DFT results

| Compound | Symmetry | Method | Result |
|---|---|---|---|
| orthorhombic Bi$_5$MgLa$_2$ | Cmmm | r2SCAN+rVV10 | bandgap calculated with spin–orbit coupling (SOC) 0.00 eV |
| tetragonal Ir$_4$LaCaSi$_4$ | P4/mmm | DFT (r2SCAN) | atomic volume 17.2 Å³ per atom |
| CoRh2Pt8 | C2/m | DFT (r2SCAN) | Co-projected spin moment magnitude from a calculation with spin-orbit coupling 2.30 μ_B; Rh-projected spin moment magnitude from a calculation with spin-orbit coupling 0.71 μ_B; Pt-projected spin moment magnitude from a calculation with spin-orbit coupling 0.27 μ_B; total spin magnetic moment with spin-orbit coupling 5.69 μB per formula unit |
| tetragonal NbRhO$_4$ | I4$_1$md | DFT (r2SCAN) | energy spacing of the two uppermost valence bands 0.48 eV |
| triclinic Pu$_3$Rb$_2$AsO$_{12}$ | P-1 | r2SCAN+U | net magnetic moment μ 0.39 Bohr magnetons per atom |
| cubic YbLiRb$_2$F$_6$ | Fm-3m | DFT (r2SCAN) | 4p orbital population per Rb atom (occupied states) 5.9; centre of gravity of the occupied Rb 4p states with respect to the top of the valence band -8.57 eV; 5d orbital population per Yb atom (occupied states) 1.1; centre of gravity of the occupied Yb 5d states with respect to the top of the valence band -3.59 eV; 4f orbital population per Yb atom (occupied states) 13; centre of gravity of the occupied Yb 4f states with respect to the top of the valence band -1.10 eV |
| triclinic NbKCsSeS$_2$ | P-1 | r2SCAN+rVV10 | centre of gravity of the occupied Se 4p states with respect to the top of the valence band -2.34 eV; 3p orbital population per S atom (occupied states) 4.7; centre of gravity of the occupied S 3p states with respect to the top of the valence band -3.08 eV |
| monoclinic Pd$_3$YGe$_2$ | C2/m | DFT (r2SCAN) | density of electronic states at ε$_F$ 0.45 per eV per atom |
| tetragonal BiPd$_2$Mg | P4/mmm | DFT (r2SCAN) | real part ε$_1$ of the complex permittivity for 633 nm light -8.9; imaginary part of the relative permittivity at 633 nm 22 |
| CsCe2AgS5 | I4/mcm | r2SCAN+rVV10 | energy spacing of the two uppermost valence bands 0.00 eV |
| CsMnSn3O8 | P1 | r2SCAN+U | convex hull distance ΔE$_{hull}$ 0.0 meV/atom; calculated density 6.28 g/cm³; E$_{form}$ (SOC) -1.958 eV atom⁻¹ |
| CaLaCu2Ga2 | P-3m1 | DFT (r2SCAN) | small-sphere absorption in water over the 400–700 nm range 31 μm²/μm³; small-sphere absorption in water over the 700–1350 nm range 5.1 μm²/μm³ |